Calculated properties

[AM05] AgAl2LiSe3Te (P1): average volume per atom = 25.2 Å^3/atom